Computed values

fcc Cu by PBEsol → θ$_{D}$ from elastic constants 377.8 K [experiment: Debye temperature = 343 K (calorimetric, low temperature)]
T2-Al$_{2}$MgC$_{2}$ by PBEsol → θ$_{D}$ from elastic constants 826.2 K
intermetallic RhNiAl$_{2}$ (space group P4/mmm) by PBEsol → θ$_{D}$ from elastic constants 495.3 K
titanium niobium nitride (TiNbN$_{2}$) (space group P$\bar{6}$m2) by PBEsol → θ$_{D}$ from elastic constants 794.5 K
Al$_{3}$N$_{2}$P (space group Imm2) by PBEsol → θ$_{D}$ from elastic constants 726.8 K
L12 Ir$_{3}$Zr by r²SCAN → θ$_{D}$ from elastic constants 403.3 K
intermetallic TaCo$_{2}$Al (space group P4/mmm) by PBEsol → θ$_{D}$ from elastic constants 437.1 K
intermetallic PtCuAl$_{2}$ (space group P4/mmm) by PBEsol → θ$_{D}$ from elastic constants 319.7 K
intermetallic AgAl$_{3}$ (space group I4/mmm) by PBEsol → θ$_{D}$ from elastic constants 307.1 K
HgCd2S3 (space group P3m1) by PBEsol → θ$_{D}$ from elastic constants 197.5 K
rock-salt ZrC (space group Fm$\bar{3}$m) by PBEsol → θ$_{D}$ from elastic constants 711.8 K [experiment: Debye temperature = 649 K (NaCl type, calorimetric)]
RuCuTi2 (space group P4/mmm) by PBEsol → θ$_{D}$ from elastic constants 410.8 K